## Cd2Hg5Mg3S8SeTe (Pm)
PBEsol results
excess enthalpy over a mechanical mixture of Pm Cd2Hg8S8TeSe and Pm Cd2Mg8S8TeSe: 13.34 meV atom⁻¹